r2SCAN meta-GGA gives a ~5 Å melt-quenched TaN barrier between hcp Ru(0001) contacts (mean value from 3 small supercells, layers from the bottom up, close-packed rows in parallel) (remark: this method missed its lab check; a learned potential made the glass) a lowest unrelaxed work of separation among the cuts of 4.41 J/m² and a work of separation with relaxation, at the weakest rigid cut of 2.04 J/m².